Formula, System, Theory, Remark, Result
"SiH₂ on unpassivated, bare Co(0001)", "undissociated, 1.19 molecules/nm²", vdW-DF2, the same calculation in r2SCAN+rVV10 missed its lab check, "electronic adsorption energy ΔE_ads, exothermic negative -2.69 eV"
bare β-Si3N4(0001), "reaction SiMe3(NMe2) → SiMe3* + NMe2* (dissociative adsorption), 1.50 nm² cell", r2SCAN+rVV10, not checked against measurements, "pre-reaction adsorption energy, negative when bound -2.44 eV; reaction energy from separated reactants to product -3.38 eV"
gaseous Co(SiCl3)(CO)2, name: dicarbonyl(trichlorosilyl)cobalt, B2GP-PLYP-D3(BJ)//ωB97X-D3(BJ), a ground state's spin is unsure, singlet–triplet electronic energy gap (ES − ET) -0.83 eV
an isolated pair of neutral O and Re atoms, "lowest electronic state found, relative to the separate atoms", scalar-relativistic ωB97M-V, "not checked against measurements; lacks spin-orbit coupling, which matters here", pair interaction energy at an interatomic distance of 0.8 Å 145.8 eV; pair interaction energy at an interatomic distance of 0.9 Å 81.27 eV; pair interaction energy at an interatomic distance of 1 Å 44.68 eV; pair interaction energy at an interatomic distance of 1.1 Å 22.80 eV; pair interaction energy at an interatomic distance of 1.2 Å 9.690 eV; pair interaction energy at an interatomic distance of 1.3 Å 2.042 eV
Si(100)-(2×1) with the dangling bond of every dimer atom saturated by one H, "Si atom (in C6H15O3Si; bonded to 3 O, and to Si of the surface) of the adsorbed product of the step Si-H* + Si(OEt)4 → Si-Si(OEt)3* + EtOH, θ = 0.85 nm⁻²", r2SCAN ΔSCF on r2SCAN+rVV10 geometries, "its lab check passed, but had no case like this; the product may have lower forms", "Si 2p3/2 BE (vs. E_vac of the adsorbate-free surface, one-point calibration to experiment) 105.98 eV; Si 2p3/2 BE shift from the substrate signal 2.13 eV; Si 2p3/2 BE shift from the substrate line (initial-state part only) 0.73 eV; final-state contribution to the Si 2p3/2 core-level shift relative to the substrate peak 1.40 eV"
gas-phase reaction WOF4(NMe3) → WOF4 + NMe3, -, ωB97M-V//PBE0-D3(BJ), this method missed its lab check, "bond dissociation enthalpy at 298 K 112.7 kJ/mol; reaction Gibbs energy, ΔrG, at T = 298 K and p = 1 bar 64 kJ/mol; reaction Gibbs energy, ΔrG, at T = 500 K and p = 1 bar 31 kJ/mol; reaction Gibbs energy, ΔrG, at T = 700 K and p = 1 bar -1 kJ/mol"
the reaction TiCpCl* → Ti(Cp)* + Cl* on Si-terminated C54-TiSi2(111), -, r2SCAN+rVV10//rev-vdW-DF2, the same calculation in rev-vdW-DF2 missed its lab check, Ea from the adsorbed reactant 0.30 eV
substitutional rhodium on an tantalum site in a-Ta₂N, averaged over the different sites, PBEsol on r2SCAN geometries, not checked against measurements; a learned potential made the glass; some hops differ from the host atom's; only 1 site gave a value; sites were chosen for an easy hop of the host's atom, "binding energy of the solute–V_Ta pair at neighbouring sites (positive = bound) -0.03 eV; Ea(vacancy hop) − Ea(Ta self-hop), from barrier difference minus vacancy binding 0.10 eV"
gas-phase electron-impact dissociative ionization Ir(O₂CH)₃ + e⁻ → O₂CH⁺ (rearranged) + Ir(O₂CH)₂ + 2e⁻, -, r2SCAN-D4//ωB97X-D3(BJ), not checked against measurements, thermodynamic threshold energy at 0 K 11.10 eV
Mo-terminated A15 Mo3Si(001) / 4 atomic planes of hcp Ru(0001) / Mo-terminated A15 Mo3Si(001) junction, "bottom layer first, near-coincidence cell with 4, 15 and 4 surface unit cells, strain no more than 1.4%, twist angles between neighbouring crystals' close-packed directions θ1 = 14°, θ2 = 14°", r²SCAN, an idealized interface, "net Bader charge on the lower Mo₃Si per unit interface area 2.3 e/nm²; electrons lost per unit area by the Ru (Bader analysis, negative if gained) -4.6 e/nm²; upper-Mo₃Si net Bader charge per unit area 2.3 e/nm²"
cubic BN, "vacancy–vacancy complex (V(N)–V(B)), charge +1, spin 1/2, about Cs symmetry, nucleus: N with 4 B at 1.56 to 1.58 Å, 2.44 Å from the atom with the most spin, mean of 2 alike", r2SCAN on HSE06 geometries, -, ¹⁴N quadrupole coupling constant e²qQ/h 0.24 MHz; net spin within the atom's Voronoi cell 0.039 electrons
"iPrOH adsorbed on hydroxylated monoclinic ZrO2(-111), with 4.5 bridging OH per nm²", "coverage 0.75 per nm², intact", HSE06-D3//r2SCAN+rVV10, not checked against measurements; a bond of the surface opens, "electronic adsorption energy ΔE_ads, exothermic negative -1.46 eV"
SiMe2(NMe2)2 adsorbed on bare RuO2(110), "undissociated, 0.85 molecules/nm²", vdW-DF2, "at best metastable, as a reacted form is lower in r2SCAN+rVV10", length of the shortest adsorbate-to-surface N-Ru bond 2.50 Å
"NiAl (110), bare", "reaction [C6H6N]* + MoCl5 → Cl* + [C6H6N]MoCl4 at a full inhibitor layer of aniline (bound by aniline → C6H6N* + ½ H2; 4.3 per nm²), at a gas pressure of 10 Pa, in a 0.92 nm² simulation cell", transition-state theory on optB88-vdW//r2SCAN+rVV10, "not checked against measurements; a lower path may exist; from a constrained structure, not a true saddle; the top may be a constrained point on the way into the layer; with estimated vibrations", log10 of the probability of reaction per gas-surface collision at 400 °C -13.7
1L-SnS₂ on polar 1L-Ga₂Se₃ (α-In₂Se₃ type), "(1×1)/(1×1) heterostructure, polar layer lattice-matched by strain and polarized away from the SnS₂ on its six-coordinate side", rev-vdW-DF2 with spin-orbit coupling, not checked against measurements, top of the valence band at 0.24 of the distance from Γ to M referred to the vacuum level above -5.964 eV; proportion of the valence-band-edge state localised in layer 1 from the bottom 100 %; proportion of the valence-band-edge state localised in layer 2 from the bottom 0.00 %; CBM energy at the M point referenced to the top-surface vacuum level -5.445 eV; CBM weight on layer 1 from the bottom 9 %; CBM weight on layer 2 from the bottom 91 %
an O vacancy near the interface of amorphous ZrO2 on amorphous Al2O3, "5.4 Å into the amorphous ZrO2 from interface 1, at a site bonded to 3 Zr", HSE, one site in one model, net spin magnetic moment in charge state 0 0.00 μ_B; shortest Zr-Zr distance across the vacancy in charge state 0 3.25 Å